Simulation summary

| crystal | space group | system | method | remark | result |
|---|---|---|---|---|---|
| α-quartz GeO2 | P3121 | Al on Ge's site next to Hf on Ge's site, charge 0, spin 1/2, about C1 symmetry, nucleus: O with 1 Ge at 1.74 Å and 1 Al at 1.75 Å, 2.46 Å from the atom with the most spin | HSE06 | HSE06, which gave the structure, may spread the hole too far; the sign means little, as η is near 1 | quadrupole coupling eQVzz/h of ¹⁷O 4.50 MHz; field-gradient asymmetry η 0.98 |
| isolated Zn adatom at the A-type step (square microfacet) of Ir(111) | - | - | RPBE | the same calculation in r2SCAN+rVV10 missed its lab check on barriers | hopping barrier on the upper terrace 0.098 eV; hopping barrier along the step's foot 0.530 eV; barrier for descending the step by a hop, from its upper edge 0.020 eV; Ehrlich-Schwoebel barrier by a hop (descent saddle less terrace saddle) -0.116 eV |
| zinc-blende SiGe | F-43m | Nb on Si's site, an ordered alloy, charge -1, spin 1, about Td symmetry, nucleus: Si with 4 Ge at 2.38 to 2.40 Å, 3.96 Å from the atom with the most spin, mean of 12 alike | HSE06 | the isotropic part lacks core polarization | isotropic ²⁹Si hyperfine coupling a -20.9 MHz; axial ²⁹Si hyperfine coupling b (A∥ = a + 2b) -0.71 MHz |
| Zn in place of one Ti atom 0.6 Å below the Si/Ti-terminated C54-TiSi2(131) surface | - | axes a < b < c | RPBE on rescaled rev-vdW-DF2 geometries | the same calculation in rev-vdW-DF2 missed its lab check on pure metals | substitution energy (Zn taken from solid Zn, Ti returned to solid Ti) 2.23 eV; segregation energy (from the like site 4.6 Å deep, negative if this site is favored) -0.78 eV |
| gas-phase reaction Mo(CH₂CHCH₂)₄ + SiH₃N(CH₃)₂ → Mo(CH₂CHCH₂)₃(N(CH₃)₂) + SiH₃CH₂CHCH₂ | - | - | ωB97M-V//ωB97X-D3(BJ) | not checked against measurements; part of the path wasn't followed, so the barrier may be higher | activation enthalpy at 298 K (from separated reactants, singlet path) 196.7 kJ/mol |
| amorphous SiO₂ with 1.4 × 10¹⁴ free OH groups/cm² | - | etch step (*O)2SiF2 + HF(g) → (*O)SiF3 + *OH (HF breaking the Si-O back bond, with a neighbouring group of the surface as the proton's relay; once the site has reacted with 1 HF), central Si with r(Si–F) = 1.58, 1.58 Å and r(Si–O) = 1.59, 1.61 Å before reaction, scissile bond 1.61 Å, A_cell = 1.45 nm² | r2SCAN+rVV10 | this method missed its lab check on barriers; a higher saddle may lie on the way; one patch of a glass that a learned potential made; one site of one small amorphous model; other bonds change too; the surface is metastable, as it has a lower form | activation barrier (from the adsorbed state) 1.17 eV; transition-state energy (relative to the separated reactants) 0.61 eV; reverse barrier 1.50 eV; overall barrier (largest rise from any state to a later one) 1.17 eV |
| InAs (F-43m) with Hg on 3.12% of the In sites (5.6×10²⁰ cm⁻³) | - | periodic array of neutral dopants, at the undoped r2SCAN+rVV10 lattice, no spin-orbit coupling | TASK on r2SCAN geometries | not checked against measurements | band velocity relative to the undoped band's (corrected for the array's band folding, at the Fermi surface) 1; spectral weight kept by the unfolded band (at the Fermi surface) 87 %; share of the band on Hg (at the Fermi surface) 4.6 %; share of the band on the replaced atom before doping (at the Fermi surface) 0.8 % |
| 4H-SiC(112̄0) with 1.9 H per nm² adsorbed onto the initially bare surface | - | A = 1.07 nm² per surface cell | HSE06//r2SCAN+rVV10 | r2SCAN+rVV10 missed its lab check on level shifts | highest occupied level of the slab's upper half (relative to vacuum) -5.79 eV; lowest unoccupied level of the slab's upper half (relative to vacuum) -4.20 eV |
| m-zirconium(IV) oxide | - | Sb incorporated on the Zr sublattice, total spin moment of 1 μB in the 0 charge state and 0 μB in the -1 charge state | DD-r2SCAN | one charge is never the lowest (negative U); such values missed their lab check | emission width at 0 K (electron capture at charge 0) 0.58 eV |
| diamond-cubic Ge | Fd-3m | In on Ge's site next to In on Ge's site, net spin 0 μB at charge 0 and 1 μB at charge -1 | r2SCAN | the pair isn't bound at some charges; such energies were too low in their lab check | vertical emission energy if radiative (electron capture at charge 0) 0.21 eV; vertical photoionization energy (electron release from charge -1) 0.35 eV; vertical emission energy if radiative (hole capture at charge -1) 0.10 eV; vertical photoionization energy (hole release from charge 0) 0.24 eV |
| Zn+Zr co-substituted Al₀.₇₅Sc₀.₂₅N in the zinc blende structure (cation site fractions: Zn 2.08%, Zr 2.08%) | - | zero stress, one Al₃₄Sc₁₂ZrZnN₄₈ special quasirandom structure (SQS) | r2SCAN | not checked against measurements | lattice constant a 4.513 Å |
| amorphous ternary oxide containing indium and gallium in a mole ratio of 1 to 2 | - | O atom (bonded to 2 In and 2 Ga; 3.01 Å from the defect) at an O vacancy holding one H (charge +1; as H on metal; the missing O was bonded to 3 Ga; nearest metals Ga at 1.9 Å, Ga at 2.3 Å, Ga at 2.7 Å, Ga at 2.9 Å and Ga at 2.9 Å) | HSE06 on r2SCAN geometries | such values missed their lab check; a learned potential made the glass | quadrupole coupling C_Q of ¹⁷O 4.09 MHz |
| H₂ adsorbed on Si(111) with monolayer CH₃ termination of the top Si atoms | - | molecular adsorbate, areal density 0.87 nm⁻² | ωB97M-V//r2SCAN+rVV10 | not checked against measurements | adsorption energy (negative if bound) -0.04 eV |
| polar o-Hf₀.₅Zr₀.₅O₂ co-doped on the cation sublattice with Sr (6.25%) and W (6.25%) | - | no applied stress, one quasirandom Hf₁₄Zr₁₄Sr₂W₂O₆₄ supercell, single-domain homogeneous reversal by way of the T phase (P4_2/nmc) | r2SCAN+rVV10 | not checked against measurements | switching barrier 23.7 meV per formula unit; energy of the reversed state relative to the start, with the dopants left in place -12.7 meV per formula unit; spontaneous polarization (half the charge switched along c) 51.0 μC/cm² |
| amorphous Ga-Zn oxide (Ga:Zn = 1:5) | - | O atom (bonded to 1 Ga and 2 Zn; 2.99 Å from the defect) at interstitial H (charge -1; as H on metal; nearest metals Zn at 1.7 Å, Zn at 1.8 Å, Zn at 2.9 Å, Zn at 3.0 Å and Ga at 3.1 Å) | HSE06 on r2SCAN geometries | such values missed their lab check; a learned potential made the glass; usually not the lowest form at this charge | quadrupole coupling C_Q of ¹⁷O 4.80 MHz |
| Cu substituting for Al at the Σ7 (321)[-111] symmetric tilt grain boundary in CsCl-type RuAl | - | substituting for Al 1.5 Å from the boundary plane, one solute atom per 1.00 nm² | r2SCAN | not checked against measurements | segregation energy from a substitutional site in bulk RuAl (negative if bound) -0.39 eV |